Simulation summary

amorphous phase of In-Ga-Zn-O with 5:1:3 cation stoichiometry, O atom (neighbours Zn at 1.88 Å (which has 3 O), Zn at 2.05 Å (5 O), In at 2.07 Å (4 O); H at 2.26 Å; 2.26 Å from the defect) at an O vacancy with one H 3.8 Å away (charge -1; as H on metal; the missing O was bonded to 1 Ga and 2 Zn; the metals nearest to the vacant site are In at 1.6 Å, In at 1.8 Å, Zn at 1.9 Å, Zn at 3.5 Å and In at 3.6 Å); r²SCAN (remark: not checked against measurements; a learned potential made the glass; it may ionize in a larger cell; metals trap two of the electrons, and in HSE06 such forms are almost never as stable as charge +1; without the cell's charged background, about 0.2 eV higher per unit of positive charge; with the core hole its sign may differ); initial-state chemical shift of the O 1s binding energy from its mean in the defect-free film: -0.95 eV; initial-state ΔBE(O 1s) vs. the same atom without the defect: -0.82 eV
indium zinc oxide (amorphous, 2 In per 1 Zn), O atom (bonded to 3 In and 1 Zn; 3.76 Å from the defect) at interstitial H (charge +1; as a hydroxyl; nearest metals Zn at 2.5 Å, In at 2.6 Å, In at 2.6 Å, Zn at 2.7 Å and In at 2.8 Å); r²SCAN (remark: not checked against measurements; a learned potential made the glass; without the cell's charged background, about 0.2 eV higher per unit of positive charge; with the core hole its sign may differ); initial-state chemical shift of the O 1s binding energy from its mean in the defect-free film: 0.60 eV; initial-state ΔBE(O 1s) vs. the same atom without the defect: 0.23 eV